* YRu4P2 (P42/mnm), (001) surface, 5.6 Å film: r2SCAN-L work function 4.28 eV
* AgLa3Mg2(101) (P4/mmm), 11.0 Å slab: r2SCAN+SOC work function 2.81 eV
* PtTa2(101) (I4/mcm), 12.0 Å slab: DFT (PBEsol) work function 4.59 eV
* VW8(100) (I4/mmm), 14.1 Å slab: HISS work function 4.11 eV